r2SCAN meta-GGA gives a Ga atom (bonded to 4 O; 3.76 Å from the defect) at an O vacancy holding one H (charge +1; as H on metal; the missing O was bonded to 2 Ga and 1 Zn; nearest metals Ga at 1.7 Å, Zn at 1.8 Å, Ga at 2.1 Å, Zn at 3.6 Å and In at 3.6 Å) in melt-quenched amorphous InGaZnO4 (quench rate 3 K/ps) (remark: such values missed their lab check; a learned potential made the glass; includes a lasting rearrangement of the glass) a gallium-71 quadrupolar coupling C_Q of -24.5 MHz and an asymmetry parameter of the nuclear quadrupole interaction of 0.75.